Simulation summary

Formula; Symmetry; Case; observed; Theory; Result
I2Na4O; I4/mmm, No. 139; -; -; DFT-HSE06; calculated least direct gap 3.67 eV
Ag2O3; Fdd2, No. 43; -; density = 7.084 g/cm³; DFT-HSE06; "calculated least direct gap 2.12 eV; density 6.90 g/cm³; energy above competing phases 318 meV/atom"
GdO4Ta; P2/c, No. 13; -; -; DFT-HSE06; "calculated least direct gap 6.12 eV; calculated band gap with spin-orbit coupling 5.63 eV"
As3GeLi5; C2/m, No. 12; no spin; -; DFT-r2SCAN; calculated least direct gap 1.10 eV
Fe(CH6N4S)2(SCN)2; P-1, No. 2; -; -; DFT-HSE06; calculated least direct gap 3.90 eV
Cu2SiTe4Zn; I-4, No. 82; -; Cu2SiTe4Zn (stannite, I-42m): band gap = 1.47 eV (300 K, direct); r2SCAN+rVV10; calculated least direct gap 0.89 eV
ZnSb2O4; P42/mbc; -; -; DFT-HSE06; "calculated least direct gap 3.57 eV; calculated band gap with spin-orbit coupling 3.54 eV"
BCsF4; Pnma, No. 62; -; -; r2SCAN+rVV10; calculated least direct gap 8.80 eV
CaO6SnTe; P312, No. 149; -; -; DFT-HSE06; "calculated least direct gap 4.94 eV; density 5.24 g/cm³; energy above competing phases -22 meV/atom"
MgAl2GeN4; I-42m; -; -; DFT-r2SCAN; calculated least direct gap 3.94 eV
Ga2GeMgN4; Pmn21, No. 31; -; -; DFT-HSE06; calculated least direct gap 3.68 eV
MnNiO7P2; C2, No. 5; -; -; DFT-HSE06; "calculated least direct gap 4.76 eV; density 3.96 g/cm³; energy above competing phases 0 meV/atom"
Ag2CuPTe4; I-4, No. 82; -; -; HSEsol; "calculated least direct gap 0.67 eV; calculated band gap with spin-orbit coupling 0.45 eV; density 6.14 g/cm³; energy above competing phases 56 meV/atom"
ZnAlSbTe; R3m; -; -; DFT-HSE06; "calculated least direct gap 2.00 eV; calculated band gap with spin-orbit coupling 1.75 eV; density 4.86 g/cm³; energy above competing phases 11 meV/atom"
Ga2O6Sr3; P21/c, No. 14; -; -; DFT-HSE06; calculated least direct gap 4.28 eV
ThTi2O6; C2/m; -; density = 6.13 g/cm³ (synthetic, calcined hydroxides, X-ray diffraction); DFT-HSE06; "calculated least direct gap 4.99 eV; density 6.11 g/cm³; energy above competing phases -2 meV/atom"